Computed values

Task: estimate the r2SCAN shifted to the HSE06 gap result for Rb4B9Se9 (P-1).
Answer: onset of direct absorption at 1 per μm 3.52 eV, computed onset above band gap 0.34 eV, onset of direct absorption at 10 per μm 3.94 eV, direct absorption at 589 nm 0.00 per μm and efficiency of an ideal solar cell 0.5 μm thick by direct absorption 1.3 %

Q: What does r2SCAN shifted to the HSE06 gap give for Cu3Nb2O8 (P-1)?
A: The onset of direct absorption at 1 per μm is 3.63 eV, the computed onset above band gap is 0.12 eV, the onset of direct absorption at 10 per μm is 3.85 eV, the direct absorption at 589 nm is 0.00 per μm and the efficiency of an ideal solar cell 0.5 μm thick by direct absorption is 0.8 %.